Simulation summary

r²SCAN+U gives triclinic AgCu4Ta3O12 (#2) (temperature: 300) (remark: without scattering by spins) a largest eigenvalue of κ_lat (r2SCAN+U, phonon BTE, T = 300 K) of 3.60 W/m-K, an average κL at 300 K without isotope scattering (r2SCAN+U, phonon BTE) of 3.30 W/m-K, an a-axis lattice thermal conductivity κ_lat at 300 K (r2SCAN+U, phonon BTE) of 3.13 W/m-K, a r2SCAN+U phonon thermal conductivity in the b direction at 300 K from the Boltzmann transport equation of 3.32 W/m-K and a κph ∥ c (300 K, BTE, r2SCAN with Hubbard U) of 3.14 W/m-K.
r²SCAN+U predicts that monoclinic cupric oxide (#15) (temperature: 300) (remark: without scattering by spins) has a largest eigenvalue of κ_lat (r2SCAN+U, phonon BTE, T = 300 K) of 73.54 W/m-K, an average κL at 300 K without isotope scattering (r2SCAN+U, phonon BTE) of 56.88 W/m-K, an a-axis lattice thermal conductivity κ_lat at 300 K (r2SCAN+U, phonon BTE) of 72.17 W/m-K, a r2SCAN+U phonon thermal conductivity in the b direction at 300 K from the Boltzmann transport equation of 53.56 W/m-K and a κph ∥ c (300 K, BTE, r2SCAN with Hubbard U) of 40.74 W/m-K.
r²SCAN+U predicts that cubic Zn3MnO4 (#215) (temperature: 300) (remark: without scattering by spins) has a largest eigenvalue of κ_lat (r2SCAN+U, phonon BTE, T = 300 K) of 33.72 W/m-K, an average κL at 300 K without isotope scattering (r2SCAN+U, phonon BTE) of 35.95 W/m-K, an a-axis lattice thermal conductivity κ_lat at 300 K (r2SCAN+U, phonon BTE) of 33.72 W/m-K, a r2SCAN+U phonon thermal conductivity in the b direction at 300 K from the Boltzmann transport equation of 33.72 W/m-K and a κph ∥ c (300 K, BTE, r2SCAN with Hubbard U) of 33.72 W/m-K.
r²SCAN+U gives triclinic K4Cu2O3 (#2) (temperature: 300) a largest eigenvalue of κ_lat (r2SCAN+U, phonon BTE, T = 300 K) of 1.28 W/m-K, an average κL at 300 K without isotope scattering (r2SCAN+U, phonon BTE) of 0.93 W/m-K, a Γ_4ph/Γ_total of heat-carrying phonons at 300 K (r2SCAN+U, BTE) of 15.2 %, a phonon mean free path at 50% cumulative lattice thermal conductivity at 300 K (BTE, r2SCAN+U) of 9.9 nm, an a-axis lattice thermal conductivity κ_lat at 300 K (r2SCAN+U, phonon BTE) of 1.24 W/m-K and a r2SCAN+U phonon thermal conductivity in the b direction at 300 K from the Boltzmann transport equation of 0.79 W/m-K.
r²SCAN+U predicts that cubic Ni6PtO8 (#225) (temperature: 300) (remark: without scattering by spins) has a largest eigenvalue of κ_lat (r2SCAN+U, phonon BTE, T = 300 K) of 17.28 W/m-K, an average κL at 300 K without isotope scattering (r2SCAN+U, phonon BTE) of 17.51 W/m-K, an a-axis lattice thermal conductivity κ_lat at 300 K (r2SCAN+U, phonon BTE) of 17.28 W/m-K, a r2SCAN+U phonon thermal conductivity in the b direction at 300 K from the Boltzmann transport equation of 17.28 W/m-K and a κph ∥ c (300 K, BTE, r2SCAN with Hubbard U) of 17.28 W/m-K.
r²SCAN+U gives orthorhombic CuPtO2 (#53) (temperature: 300) (remark: without scattering by spins) a largest eigenvalue of κ_lat (r2SCAN+U, phonon BTE, T = 300 K) of 57.43 W/m-K, an average κL at 300 K without isotope scattering (r2SCAN+U, phonon BTE) of 52.83 W/m-K, an a-axis lattice thermal conductivity κ_lat at 300 K (r2SCAN+U, phonon BTE) of 57.43 W/m-K, a r2SCAN+U phonon thermal conductivity in the b direction at 300 K from the Boltzmann transport equation of 42.03 W/m-K and a κph ∥ c (300 K, BTE, r2SCAN with Hubbard U) of 55.51 W/m-K.
r²SCAN+U predicts that rhombohedral NiGe(BO3)2 (#148) (temperature: 300) (remark: without scattering by spins) has a largest eigenvalue of κ_lat (r2SCAN+U, phonon BTE, T = 300 K) of 23.21 W/m-K, an average κL at 300 K without isotope scattering (r2SCAN+U, phonon BTE) of 21.92 W/m-K, an a-axis lattice thermal conductivity κ_lat at 300 K (r2SCAN+U, phonon BTE) of 23.21 W/m-K, a r2SCAN+U phonon thermal conductivity in the b direction at 300 K from the Boltzmann transport equation of 23.21 W/m-K and a κph ∥ c (300 K, BTE, r2SCAN with Hubbard U) of 17.09 W/m-K.
r²SCAN+U predicts that rhombohedral FeGaAl2O6 (#146) (temperature: 300, grain: 20) (remark: without scattering by spins) has a largest eigenvalue of κ_lat (r2SCAN+U, phonon BTE, T = 300 K) of 16.43 W/m-K, an average κL at 300 K without isotope scattering (r2SCAN+U, phonon BTE) of 15.64 W/m-K, an a-axis lattice thermal conductivity κ_lat at 300 K (r2SCAN+U, phonon BTE) of 15.13 W/m-K, a r2SCAN+U phonon thermal conductivity in the b direction at 300 K from the Boltzmann transport equation of 15.13 W/m-K and a κph ∥ c (300 K, BTE, r2SCAN with Hubbard U) of 16.43 W/m-K.
r²SCAN+U gives CsCuO (I4/mmm) (temperature: 300) a largest eigenvalue of κ_lat (r2SCAN+U, phonon BTE, T = 300 K) of 1.32 W/m-K, an average κL at 300 K without isotope scattering (r2SCAN+U, phonon BTE) of 1.21 W/m-K, a Γ_4ph/Γ_total of heat-carrying phonons at 300 K (r2SCAN+U, BTE) of 14.0 %, a phonon mean free path at 50% cumulative lattice thermal conductivity at 300 K (BTE, r2SCAN+U) of 13.9 nm, an a-axis lattice thermal conductivity κ_lat at 300 K (r2SCAN+U, phonon BTE) of 1.15 W/m-K and a r2SCAN+U phonon thermal conductivity in the b direction at 300 K from the Boltzmann transport equation of 1.15 W/m-K.
r²SCAN+U predicts that double perovskite Ba2MnWO6 (Fm-3m) (temperature: 300) (remark: without scattering by spins) has a largest eigenvalue of κ_lat (r2SCAN+U, phonon BTE, T = 300 K) of 4.30 W/m-K, an average κL at 300 K without isotope scattering (r2SCAN+U, phonon BTE) of 4.32 W/m-K, an a-axis lattice thermal conductivity κ_lat at 300 K (r2SCAN+U, phonon BTE) of 4.30 W/m-K, a r2SCAN+U phonon thermal conductivity in the b direction at 300 K from the Boltzmann transport equation of 4.30 W/m-K and a κph ∥ c (300 K, BTE, r2SCAN with Hubbard U) of 4.30 W/m-K.
r²SCAN+U gives monoclinic BaCu6O4 (#14) (temperature: 300) a largest eigenvalue of κ_lat (r2SCAN+U, phonon BTE, T = 300 K) of 0.70 W/m-K, an average κL at 300 K without isotope scattering (r2SCAN+U, phonon BTE) of 0.65 W/m-K, a Γ_4ph/Γ_total of heat-carrying phonons at 300 K (r2SCAN+U, BTE) of 23.3 %, a phonon mean free path at 50% cumulative lattice thermal conductivity at 300 K (BTE, r2SCAN+U) of 5.3 nm, an a-axis lattice thermal conductivity κ_lat at 300 K (r2SCAN+U, phonon BTE) of 0.57 W/m-K and a r2SCAN+U phonon thermal conductivity in the b direction at 300 K from the Boltzmann transport equation of 0.67 W/m-K.
r²SCAN+U gives Mg4VO5 (R-3m) (temperature: 300) (remark: without scattering by spins) a largest eigenvalue of κ_lat (r2SCAN+U, phonon BTE, T = 300 K) of 30.88 W/m-K, an average κL at 300 K without isotope scattering (r2SCAN+U, phonon BTE) of 28.88 W/m-K, an a-axis lattice thermal conductivity κ_lat at 300 K (r2SCAN+U, phonon BTE) of 30.88 W/m-K, a r2SCAN+U phonon thermal conductivity in the b direction at 300 K from the Boltzmann transport equation of 30.88 W/m-K and a κph ∥ c (300 K, BTE, r2SCAN with Hubbard U) of 17.61 W/m-K.
r²SCAN+U gives Cr2O3 (R-3c) (temperature: 300, grain: 20) (remark: without scattering by spins) a largest eigenvalue of κ_lat (r2SCAN+U, phonon BTE, T = 300 K) of 67.12 W/m-K, an average κL at 300 K without isotope scattering (r2SCAN+U, phonon BTE) of 59.13 W/m-K, an a-axis lattice thermal conductivity κ_lat at 300 K (r2SCAN+U, phonon BTE) of 53.80 W/m-K, a r2SCAN+U phonon thermal conductivity in the b direction at 300 K from the Boltzmann transport equation of 53.80 W/m-K and a κph ∥ c (300 K, BTE, r2SCAN with Hubbard U) of 67.12 W/m-K. As measured, it has a thermal conductivity of 7.5 W/(m K) (ceramic).
r²SCAN+U predicts that trigonal MnSnGeO6 (#149) (temperature: 300) (remark: without scattering by spins) has a largest eigenvalue of κ_lat (r2SCAN+U, phonon BTE, T = 300 K) of 30.26 W/m-K, an average κL at 300 K without isotope scattering (r2SCAN+U, phonon BTE) of 31.16 W/m-K, an a-axis lattice thermal conductivity κ_lat at 300 K (r2SCAN+U, phonon BTE) of 30.26 W/m-K, a r2SCAN+U phonon thermal conductivity in the b direction at 300 K from the Boltzmann transport equation of 30.26 W/m-K and a κph ∥ c (300 K, BTE, r2SCAN with Hubbard U) of 29.72 W/m-K.
r²SCAN+U predicts that SrPb2Zn3W2O12 (I41/acd) (temperature: 300) has a largest eigenvalue of κ_lat (r2SCAN+U, phonon BTE, T = 300 K) of 1.42 W/m-K, an average κL at 300 K without isotope scattering (r2SCAN+U, phonon BTE) of 1.36 W/m-K, a Γ_4ph/Γ_total of heat-carrying phonons at 300 K (r2SCAN+U, BTE) of 24.0 %, a phonon mean free path at 50% cumulative lattice thermal conductivity at 300 K (BTE, r2SCAN+U) of 15.1 nm, an a-axis lattice thermal conductivity κ_lat at 300 K (r2SCAN+U, phonon BTE) of 1.33 W/m-K and a r2SCAN+U phonon thermal conductivity in the b direction at 300 K from the Boltzmann transport equation of 1.33 W/m-K.
r²SCAN+U gives orthorhombic CdNiPt2O6 (#65) (temperature: 300) a largest eigenvalue of κ_lat (r2SCAN+U, phonon BTE, T = 300 K) of 56.95 W/m-K, an average κL at 300 K without isotope scattering (r2SCAN+U, phonon BTE) of 42.78 W/m-K, a Γ_4ph/Γ_total of heat-carrying phonons at 300 K (r2SCAN+U, BTE) of 6.8 %, a phonon mean free path at 50% cumulative lattice thermal conductivity at 300 K (BTE, r2SCAN+U) of 237.4 nm, an a-axis lattice thermal conductivity κ_lat at 300 K (r2SCAN+U, phonon BTE) of 35.34 W/m-K and a r2SCAN+U phonon thermal conductivity in the b direction at 300 K from the Boltzmann transport equation of 32.37 W/m-K.
r²SCAN+U gives Ag3Cu5O4 (C2/m) (temperature: 300) a largest eigenvalue of κ_lat (r2SCAN+U, phonon BTE, T = 300 K) of 1.65 W/m-K, an average κL at 300 K without isotope scattering (r2SCAN+U, phonon BTE) of 1.37 W/m-K, a Γ_4ph/Γ_total of heat-carrying phonons at 300 K (r2SCAN+U, BTE) of 26.0 %, a phonon mean free path at 50% cumulative lattice thermal conductivity at 300 K (BTE, r2SCAN+U) of 2.7 nm, an a-axis lattice thermal conductivity κ_lat at 300 K (r2SCAN+U, phonon BTE) of 1.60 W/m-K and a r2SCAN+U phonon thermal conductivity in the b direction at 300 K from the Boltzmann transport equation of 1.42 W/m-K.
r²SCAN+U predicts that monoclinic Rb5Cu5O8(O2)2 (#12) (temperature: 300) has a largest eigenvalue of κ_lat (r2SCAN+U, phonon BTE, T = 300 K) of 0.99 W/m-K, an average κL at 300 K without isotope scattering (r2SCAN+U, phonon BTE) of 0.85 W/m-K, a Γ_4ph/Γ_total of heat-carrying phonons at 300 K (r2SCAN+U, BTE) of 25.1 %, a phonon mean free path at 50% cumulative lattice thermal conductivity at 300 K (BTE, r2SCAN+U) of 12.4 nm, an a-axis lattice thermal conductivity κ_lat at 300 K (r2SCAN+U, phonon BTE) of 0.87 W/m-K and a r2SCAN+U phonon thermal conductivity in the b direction at 300 K from the Boltzmann transport equation of 0.88 W/m-K.
r²SCAN+U gives Zn7NiO8 (R3m) (temperature: 300) (remark: without scattering by spins) a largest eigenvalue of κ_lat (r2SCAN+U, phonon BTE, T = 300 K) of 3.60 W/m-K, an average κL at 300 K without isotope scattering (r2SCAN+U, phonon BTE) of 3.66 W/m-K, an a-axis lattice thermal conductivity κ_lat at 300 K (r2SCAN+U, phonon BTE) of 3.60 W/m-K, a r2SCAN+U phonon thermal conductivity in the b direction at 300 K from the Boltzmann transport equation of 3.60 W/m-K and a κph ∥ c (300 K, BTE, r2SCAN with Hubbard U) of 3.46 W/m-K.
r²SCAN+U predicts that layered LiCrO2 (R-3m) (temperature: 300, grain: 20) (remark: without scattering by spins) has a largest eigenvalue of κ_lat (r2SCAN+U, phonon BTE, T = 300 K) of 20.21 W/m-K, an average κL at 300 K without isotope scattering (r2SCAN+U, phonon BTE) of 15.48 W/m-K, an a-axis lattice thermal conductivity κ_lat at 300 K (r2SCAN+U, phonon BTE) of 20.21 W/m-K, a r2SCAN+U phonon thermal conductivity in the b direction at 300 K from the Boltzmann transport equation of 20.21 W/m-K and a κph ∥ c (300 K, BTE, r2SCAN with Hubbard U) of 5.27 W/m-K.
r²SCAN+U gives tetragonal CaCuO2 (#123) (temperature: 300) (remark: without scattering by spins) a largest eigenvalue of κ_lat (r2SCAN+U, phonon BTE, T = 300 K) of 11.25 W/m-K, an average κL at 300 K without isotope scattering (r2SCAN+U, phonon BTE) of 10.17 W/m-K, an a-axis lattice thermal conductivity κ_lat at 300 K (r2SCAN+U, phonon BTE) of 11.25 W/m-K, a r2SCAN+U phonon thermal conductivity in the b direction at 300 K from the Boltzmann transport equation of 11.25 W/m-K and a κph ∥ c (300 K, BTE, r2SCAN with Hubbard U) of 7.59 W/m-K.
r²SCAN+U gives hexagonal tungsten trioxide (#173) (temperature: 300) a largest eigenvalue of κ_lat (r2SCAN+U, phonon BTE, T = 300 K) of 8.14 W/m-K, an average κL at 300 K without isotope scattering (r2SCAN+U, phonon BTE) of 6.30 W/m-K, a Γ_4ph/Γ_total of heat-carrying phonons at 300 K (r2SCAN+U, BTE) of 6.3 %, a phonon mean free path at 50% cumulative lattice thermal conductivity at 300 K (BTE, r2SCAN+U) of 16.1 nm, an a-axis lattice thermal conductivity κ_lat at 300 K (r2SCAN+U, phonon BTE) of 5.30 W/m-K and a r2SCAN+U phonon thermal conductivity in the b direction at 300 K from the Boltzmann transport equation of 5.30 W/m-K.
r²SCAN+U gives orthorhombic Na9Cu7O8 (#38) (temperature: 300) a largest eigenvalue of κ_lat (r2SCAN+U, phonon BTE, T = 300 K) of 2.98 W/m-K, an average κL at 300 K without isotope scattering (r2SCAN+U, phonon BTE) of 2.28 W/m-K, a Γ_4ph/Γ_total of heat-carrying phonons at 300 K (r2SCAN+U, BTE) of 13.6 %, a phonon mean free path at 50% cumulative lattice thermal conductivity at 300 K (BTE, r2SCAN+U) of 22.1 nm, an a-axis lattice thermal conductivity κ_lat at 300 K (r2SCAN+U, phonon BTE) of 2.98 W/m-K and a r2SCAN+U phonon thermal conductivity in the b direction at 300 K from the Boltzmann transport equation of 1.64 W/m-K.
r²SCAN+U gives VOF (P21/m) (temperature: 300) (remark: without scattering by spins) a largest eigenvalue of κ_lat (r2SCAN+U, phonon BTE, T = 300 K) of 28.90 W/m-K, an average κL at 300 K without isotope scattering (r2SCAN+U, phonon BTE) of 16.00 W/m-K, an a-axis lattice thermal conductivity κ_lat at 300 K (r2SCAN+U, phonon BTE) of 9.40 W/m-K, a r2SCAN+U phonon thermal conductivity in the b direction at 300 K from the Boltzmann transport equation of 28.90 W/m-K and a κph ∥ c (300 K, BTE, r2SCAN with Hubbard U) of 9.65 W/m-K.
r²SCAN+U predicts that monoclinic Mo2O3(PO4)2 (#7) (temperature: 300) has a largest eigenvalue of κ_lat (r2SCAN+U, phonon BTE, T = 300 K) of 3.92 W/m-K, an average κL at 300 K without isotope scattering (r2SCAN+U, phonon BTE) of 2.84 W/m-K, a Γ_4ph/Γ_total of heat-carrying phonons at 300 K (r2SCAN+U, BTE) of 18.0 %, a phonon mean free path at 50% cumulative lattice thermal conductivity at 300 K (BTE, r2SCAN+U) of 30.9 nm, an a-axis lattice thermal conductivity κ_lat at 300 K (r2SCAN+U, phonon BTE) of 3.79 W/m-K and a r2SCAN+U phonon thermal conductivity in the b direction at 300 K from the Boltzmann transport equation of 2.21 W/m-K.
r²SCAN+U predicts that tetragonal Hf3V4O16 (#122) (temperature: 300) has a largest eigenvalue of κ_lat (r2SCAN+U, phonon BTE, T = 300 K) of 1.80 W/m-K, an average κL at 300 K without isotope scattering (r2SCAN+U, phonon BTE) of 1.73 W/m-K, a Γ_4ph/Γ_total of heat-carrying phonons at 300 K (r2SCAN+U, BTE) of 9.6 %, a phonon mean free path at 50% cumulative lattice thermal conductivity at 300 K (BTE, r2SCAN+U) of 13.1 nm, an a-axis lattice thermal conductivity κ_lat at 300 K (r2SCAN+U, phonon BTE) of 1.69 W/m-K and a r2SCAN+U phonon thermal conductivity in the b direction at 300 K from the Boltzmann transport equation of 1.69 W/m-K.
r²SCAN+U predicts that rhombohedral HgNiO2 (#166) (temperature: 300) (remark: without scattering by spins) has a largest eigenvalue of κ_lat (r2SCAN+U, phonon BTE, T = 300 K) of 29.74 W/m-K, an average κL at 300 K without isotope scattering (r2SCAN+U, phonon BTE) of 21.93 W/m-K, an a-axis lattice thermal conductivity κ_lat at 300 K (r2SCAN+U, phonon BTE) of 17.25 W/m-K, a r2SCAN+U phonon thermal conductivity in the b direction at 300 K from the Boltzmann transport equation of 17.25 W/m-K and a κph ∥ c (300 K, BTE, r2SCAN with Hubbard U) of 29.74 W/m-K.
r²SCAN+U predicts that Gd3Ti4SbO14 (P21) (temperature: 300) (remark: without scattering by spins) has a largest eigenvalue of κ_lat (r2SCAN+U, phonon BTE, T = 300 K) of 3.35 W/m-K, an average κL at 300 K without isotope scattering (r2SCAN+U, phonon BTE) of 2.60 W/m-K, an a-axis lattice thermal conductivity κ_lat at 300 K (r2SCAN+U, phonon BTE) of 3.35 W/m-K, a r2SCAN+U phonon thermal conductivity in the b direction at 300 K from the Boltzmann transport equation of 2.35 W/m-K and a κph ∥ c (300 K, BTE, r2SCAN with Hubbard U) of 2.12 W/m-K.
r²SCAN+U gives SrCu10O6 (P21/c) (temperature: 300) a largest eigenvalue of κ_lat (r2SCAN+U, phonon BTE, T = 300 K) of 1.26 W/m-K, an average κL at 300 K without isotope scattering (r2SCAN+U, phonon BTE) of 1.04 W/m-K, a Γ_4ph/Γ_total of heat-carrying phonons at 300 K (r2SCAN+U, BTE) of 17.1 %, a phonon mean free path at 50% cumulative lattice thermal conductivity at 300 K (BTE, r2SCAN+U) of 10.3 nm, an a-axis lattice thermal conductivity κ_lat at 300 K (r2SCAN+U, phonon BTE) of 1.26 W/m-K and a r2SCAN+U phonon thermal conductivity in the b direction at 300 K from the Boltzmann transport equation of 0.94 W/m-K.
r²SCAN+U gives monoclinic Cu3PdO3 (#15) (temperature: 300) (remark: without scattering by spins) a largest eigenvalue of κ_lat (r2SCAN+U, phonon BTE, T = 300 K) of 15.23 W/m-K, an average κL at 300 K without isotope scattering (r2SCAN+U, phonon BTE) of 14.29 W/m-K, an a-axis lattice thermal conductivity κ_lat at 300 K (r2SCAN+U, phonon BTE) of 15.13 W/m-K, a r2SCAN+U phonon thermal conductivity in the b direction at 300 K from the Boltzmann transport equation of 13.80 W/m-K and a κph ∥ c (300 K, BTE, r2SCAN with Hubbard U) of 14.13 W/m-K.
r²SCAN+U predicts that monoclinic Cu2MgTiO4 (#12) (temperature: 300) has a largest eigenvalue of κ_lat (r2SCAN+U, phonon BTE, T = 300 K) of 12.62 W/m-K, an average κL at 300 K without isotope scattering (r2SCAN+U, phonon BTE) of 9.07 W/m-K, a Γ_4ph/Γ_total of heat-carrying phonons at 300 K (r2SCAN+U, BTE) of 22.5 %, a phonon mean free path at 50% cumulative lattice thermal conductivity at 300 K (BTE, r2SCAN+U) of 33.6 nm, an a-axis lattice thermal conductivity κ_lat at 300 K (r2SCAN+U, phonon BTE) of 12.15 W/m-K and a r2SCAN+U phonon thermal conductivity in the b direction at 300 K from the Boltzmann transport equation of 8.19 W/m-K.
r²SCAN+U gives monoclinic Cu2Ta4O11 (#15) (temperature: 300) a largest eigenvalue of κ_lat (r2SCAN+U, phonon BTE, T = 300 K) of 2.88 W/m-K, an average κL at 300 K without isotope scattering (r2SCAN+U, phonon BTE) of 2.18 W/m-K, a Γ_4ph/Γ_total of heat-carrying phonons at 300 K (r2SCAN+U, BTE) of 17.0 %, a phonon mean free path at 50% cumulative lattice thermal conductivity at 300 K (BTE, r2SCAN+U) of 4.5 nm, an a-axis lattice thermal conductivity κ_lat at 300 K (r2SCAN+U, phonon BTE) of 1.96 W/m-K and a r2SCAN+U phonon thermal conductivity in the b direction at 300 K from the Boltzmann transport equation of 1.73 W/m-K.